Calculated properties

vdW-DF-C09 predicts that Ni5PdCo (space group R3m, #160) has an average DOS within approximately ±0.2 eV of the Fermi level of 1.460 states/eV per atom, a spin polarization P close to the Fermi level of -74.83 % and a maximum local spin moment of 1.627 μB.
r²SCAN+D3(BJ) predicts that the (0001) surface of Au2Zn3 (space group P-3m1) (10.6 Å film) (remark: doubtful) has an average DOS within approximately ±0.2 eV of the Fermi level of 0.291 states/eV per atom.
DFT (r2SCAN) predicts that the FeMn(11-20) surface (space group P-6m2, #187) (8.5 Å thick film) has an average DOS within approximately ±0.2 eV of the Fermi level of 1.252 states/eV per atom, a spin polarization P close to the Fermi level of -1.13 % and a maximum local spin moment of 3.832 μB.
hybrid DFT (HSE06) predicts that the AgPt2Ru3(0 1 0) surface (space group Cm, #8) (6.8 Å thick film) has an average DOS within approximately ±0.2 eV of the Fermi level of 0.750 states/eV per atom.
DFT-PBEsol predicts that the CuRh5(1 0 1) surface (space group P4/mmm, #123) (10.4 Å thick film) has an average DOS within approximately ±0.2 eV of the Fermi level of 1.443 states/eV per atom.
DFT-PBEsol gives GaCu2Ca2 (space group Immm, #71) an average DOS within approximately ±0.2 eV of the Fermi level of 0.496 states/eV per atom.
r²SCAN+SOC gives ZrMgSb (space group I4/mmm, #139) an average DOS within approximately ±0.2 eV of the Fermi level of 0.473 states/eV per atom.
DFT (LDA) predicts that the (100) surface of TiNb4 (space group C2/m) (6.7 Å film) has an average DOS within approximately ±0.2 eV of the Fermi level of 1.317 states/eV per atom.
hybrid DFT (HSE06) gives the (100) surface of CaPtCuGa2 (space group I-4m2) (8.2 Å film) an average DOS within approximately ±0.2 eV of the Fermi level of 0.326 states/eV per atom.
vdW-DF3-opt2 predicts that a (0001) film of Au3Cu (about 12 Å thick ({0001} on the underlying hexagonal axes), with Pd for the outermost Au) has an average DOS within approximately ±0.2 eV of the Fermi level of 0.436 states/eV per atom.
OFR2 gives PdLaSb2 (space group P4/nmm, #129) an average DOS within approximately ±0.2 eV of the Fermi level of 0.668 states/eV per atom.
HISS gives the Cu3Si2(10-11) surface (space group R-3m, #166) (9.3 Å thick film) an average DOS within approximately ±0.2 eV of the Fermi level of 0.222 states/eV per atom.
r²SCAN+D3(BJ) predicts that In2ScY2 (space group P4/mbm, #127) has an average DOS within approximately ±0.2 eV of the Fermi level of 0.776 states/eV per atom.
DFT (LDA) predicts that the Ga3NAsSb(0 1 0) surface (space group Imm2, #44) (3.9 Å thick film) (remark: doubtful: the k-points may have missed a band edge, or a crossing of bands) has an average DOS within approximately ±0.2 eV of the Fermi level of 0.058 states/eV per atom.
DFT-PBEsol predicts that the Au2Pd3Pt(1 1 0) surface (space group P4/mmm, #123) (11.9 Å thick film) has an average DOS within approximately ±0.2 eV of the Fermi level of 1.280 states/eV per atom.
r²SCAN+SOC gives the (110) surface of Hf2PdCu (space group P4/mmm) (6.9 Å film) an average DOS within approximately ±0.2 eV of the Fermi level of 1.267 states/eV per atom.
DFT (r2SCAN) predicts that the (11-20) surface of MnFeNi2 (space group R3m) (4.9 Å film) has an average DOS within approximately ±0.2 eV of the Fermi level of 0.691 states/eV per atom, a spin polarization P close to the Fermi level of -46.38 % and a maximum local spin moment of 4.133 μB.
r²SCAN-L gives BiNb5 (space group Cmmm, #65) an average DOS within approximately ±0.2 eV of the Fermi level of 0.834 states/eV per atom.
optB88-vdW predicts that the (110) surface of HfZr4Zn5 (space group P4/mmm) (9.3 Å film) has an average DOS within approximately ±0.2 eV of the Fermi level of 0.894 states/eV per atom.
hybrid DFT (HSE06) predicts that the (11-20) surface of MoRhCo2 (space group P3m1) (4.0 Å film) has an average DOS within approximately ±0.2 eV of the Fermi level of 0.292 states/eV per atom, a spin polarization P close to the Fermi level of 30.99 % and a maximum local spin moment of 2.260 μB.
hybrid DFT (HSE06) gives the NiNbTi(0 1 0) surface (space group Ima2, #46) (9.1 Å thick film) an average DOS within approximately ±0.2 eV of the Fermi level of 0.825 states/eV per atom.
HSEsol gives the Nb7Ti(1 0 0) surface (space group I4/mmm, #139) (4.6 Å thick film) (remark: doubtful) an average DOS within approximately ±0.2 eV of the Fermi level of 0.969 states/eV per atom.
DFT-PBEsol predicts that the GaAuCa2(1 1 0) surface (space group Fm-3m, #225) (5.1 Å thick film) (remark: doubtful) has an average DOS within approximately ±0.2 eV of the Fermi level of 0.752 states/eV per atom.
DFT (r2SCAN) predicts that the (110) surface of LaScZn2 (space group P4/mmm) (7.3 Å film) has an average DOS within approximately ±0.2 eV of the Fermi level of 0.910 states/eV per atom.